DFT results

[HSE06] α-quartz SiO₂, Pd replacing Si, net spin 0 μB at charge -2 and 1 μB at charge -3 (remark: a lower electronic state was found; an unsure charge correction; one vibration describes it poorly; a lower state was found; such values missed their lab check): Huang Rhys factor (charge -2, from the geometry of charge -3) = 110, effective phonon energy (charge -2, along the -2/-3 configuration coordinate) = 22 meV, Huang Rhys factor (charge -3, from the geometry of charge -2) = 61, effective phonon energy (charge -3, along the -2/-3 configuration coordinate) = 22 meV, emission width at 0 K (hole capture at charge -3) = 0.55 eV